DFT results

formula & symmetry & system & theory & remark & result \\
\hline
zinc-blende InN & - & uniaxially strained by +1% along [110] & GFN1-xTB (tight binding) & - & energy relative to the unstrained cell 0.464 meV/atom; uniaxial stress, positive in tension 0.862 GPa \\
SrMgAu2 & P4/mmm & - & MS-B86bl & - & energy of formation -0.6 eV/atom \\
o-MAX TiMo₂AlC₂ & - & - & LAK & - & density of states within about 0.4 eV of the Fermi level 0.427 states/eV per atom \\
Br1 I2 Lu1 & P2₁/m & +1.5% equibiaxial strain in (010) & r2SCAN+D3(BJ) & - & longest distance from I to its first shell of neighbours 3.027 Å; strain normal to the (010) plane -0.266 % \\
Sr2LaTaO6 & R-3 & on the lattice of Ba2LaTaO6 & DFT-HSE06 & - & calculated band gap 5.1 eV \\
O1 Te3 Zn4 & P4̄3m & +3% equibiaxial strain in (001) & DFT-r2SCAN & without LO-TO splitting & top optical phonon 321 cm-1 \\
In2Al3GaAs4P2 & Cm & at 4 GPa & evGW@r2SCAN & - & calculated smallest direct gap 1.622 eV \\
F6 In1 Mg1 & Fm3̄m & - & DFT-r2SCAN & - & volume 16 Å³/atom \\